[rev-vdW-DF2] IRhSe (P3m1): total magnetic moment per atom = 0.0 Bohr magnetons per atom
[r2SCAN+rVV10] Be3NO2Rb (Amm2): total magnetic moment per atom = 0.0 Bohr magnetons per atom
[HSEsol] AlLiS4Si (I222): total magnetic moment per atom = 0.0 Bohr magnetons per atom
[DFT (PBE)] SbTeU2 (P4/mmm): total magnetic moment per atom = 1.6 Bohr magnetons per atom
[DFT (r2SCAN)] BiCuS2 (Cmc21): total magnetic moment per atom = 0.0 Bohr magnetons per atom
[r2SCAN+U] CoMnO2 (P-4m2): total magnetic moment per atom = 0.0 Bohr magnetons per atom
[hybrid DFT (HSE06)] In2MgTe4 (I-42m): total magnetic moment per atom = 0.0 Bohr magnetons per atom
[DFT (r2SCAN)] CuNi2O3 (C2/m): total magnetic moment per atom = 0.0 Bohr magnetons per atom
[DFT (r2SCAN)] BaO6Ru2 (P63/mmc): total magnetic moment per atom = 0.0 Bohr magnetons per atom
[r2SCAN+rVV10] CsHgO3Y (Cmcm): total magnetic moment per atom = 0.0 Bohr magnetons per atom
[DFT (r2SCAN)] Cl6LiW (R3) (remark: the magnetic order is undecided): total magnetic moment per atom = 0.1 Bohr magnetons per atom
[r2SCAN+rVV10] GeNi3S2Tl (R-3m) (remark: the magnetic order is undecided): total magnetic moment per atom = 0.1 Bohr magnetons per atom